Computed values

Fe<sub>5</sub>CdO<sub>8</sub> [F-43m, no. 216], under 3 GPa by PBE → density of states within about 0.4 eV of the Fermi energy 0.557 states/eV per atom, spin polarization around the Fermi energy -37.19 %, highest spin magnetic moment among all atomic sites 3.817 μB